Computed values

Q: What does PET-MAD-S 1.6 (machine-learned potential) give for CaN₂Ta (space group R-3m, #166)?
A: The C44 is 135.2 GPa, the Poisson's ratio (Hill) is 0.223, the longitudinal sound speed in the polycrystalline material is 6.818 km s⁻¹, the polycrystalline shear wave velocity is 4.070 km s⁻¹ and the θD from the mean sound velocity is 583.9 K.

Q: What does B3LYP give for Na2HgO2 (space group I4/mmm) (-1% uniaxial strain along [100])?
A: The theoretical Eg is 3.3 eV.

Task: estimate the r2SCAN+D3(BJ)-ATM result for BaO₄ (space group C2/c, #15).
Answer: formation energy from the elements -1.2 eV per atom

Task: estimate the HSE06 hybrid DFT result for Al₃Cu₃NbTa (space group P4mm, #99).
Answer: B0 142 GPa

Task: estimate the r2SCAN meta-GGA result for ordered Al₀.₅In₀.₅GaNAs (space group Pm, #6) (under biaxial strain of +4.5% in the (001) plane, other dimensions fixed).
Answer: wavenumber of the lowest-lying optical phonon at the Brillouin zone centre (negative if imaginary) 85.09 1/cm

Q: What does DFT-LDA give for GaLa₂Y (space group P4/mmm, #123)?
A: The mean Fermi velocity ⟨vF⟩ is 2.833 10⁵ m/s.

Task: estimate the DFT (PBEsol) result for AlB2-type B₂Hf (uniaxial strain ε = -1% along [1-100]).
Answer: DOS within ~0.2 eV of EF 0.092 states/eV per atom, strain energy per atom 1.806 meV per atom and uniaxial stress (tension positive) -6.023 GPa

Task: estimate the HISS result for LuSi (space group Cmcm, #63).
Answer: DOS within ~0.2 eV of EF 0.350 states/eV per atom and mean Fermi velocity ⟨vF⟩ 6.454 10⁵ m/s

Q: What does TM give for MgZn2P2 (space group P-3m1) (remark: doubtful: the cell isn't fully relaxed)?
A: The effective mass of electrons is 0.22 m₀.

Task: estimate the HSE12 result for Ag₂AuNaS₂ (space group C2/m, #12).
Answer: largest normal-mode wavenumber at the simulation cell's Brillouin-zone center 349.4 1/cm

Task: estimate the r2SCAN meta-GGA result for Ge₄SeSn₂Te₅ (space group P3m1, #156) (remark: doubtful).
Answer: lattice parameter c 22.27 Å

Q: What does HSE06 hybrid DFT give for AgNi₅ (space group Pmmm, #47) (cell parameters taken from AgCu₅)?
A: The DOS within ~0.2 eV of EF is 0.293 states/eV per atom, the spin polarisation in the vicinity of the Fermi level is -23.44 % and the maximum local spin moment is 0.974 Bohr magnetons.

Q: What does r2SCAN+SOC give for CuPd₄Si₃ (space group P4/mmm, #123)?
A: The DOS within ~0.2 eV of EF is 0.336 states/eV per atom.

Task: estimate the rVV10 result for Se₄Sn₂Te₂Ti (space group C2/m, #12) (P = 1.5 GPa).
Answer: longest Te bond length in the first coordination shell 2.805 Å and dilatation ΔV/V -5.123 %

Q: What does HSE06 hybrid DFT give for Al3N2P (space group P3m1)?
A: The wavenumber of the lowest-lying optical phonon at the Brillouin zone centre (negative if imaginary) is 72.99 1/cm.

Q: What does HSE06 hybrid DFT give for NbNi₂ (space group P6/mmm, #191) (cell parameters taken from MoNi₂)?
A: The theoretical Eg is 0.0 eV.

Task: estimate the PET-OMat-S (machine-learned potential) result for As₇Ga₈N (space group P3m1, #156).
Answer: V/N 22 Å^3/atom

Q: What does SCAN give for CaAc2O4 (space group I4/mmm)?
A: The theoretical Eg is 2.9 eV.

Task: estimate the r2SCAN meta-GGA result for AuBa₂CoN (space group P4/mmm, #123) (P = 4.5 GPa).
Answer: dilatation ΔV/V -6.012 %

Task: estimate the DFT (PBEsol) result for CdLaMg₄ (space group P4/mmm, #123) (remark: doubtful).
Answer: DOS within ~0.2 eV of EF 0.496 states/eV per atom

Task: estimate the DFT (PBEsol) result for O₂S₅SeSi₄ (space group P1, #1).
Answer: average ε∞ 4.737 and static refractive index n(0) averaged over directions 2.176

Q: What does vdW-DF2 give for ordered Lu₂Te₂.₅S₀.₅ (space group Pm, #6)?
A: The directionally averaged hole effective mass (harmonic mean) is 0.301 m₀ and the energy relative to the composition-weighted average of Lu₂Te₃ and Lu₂S₃ in their P21/m forms is 9.885 meV per atom.

Q: What does r2SCAN meta-GGA give for AuLa (space group Cmcm, #63) (cell parameters taken from LaNi)?
A: The mean distance to the closest neighbouring atom is 2.912 Å and the ⟨dNN⟩ (Au site, 9-fold coordination) is 2.982 Å.

Q: What does HSE06 hybrid DFT give for C₄Ta₃Zr (space group P-6m2, #187)?
A: The DOS within ~0.2 eV of EF is 0.297 states/eV per atom.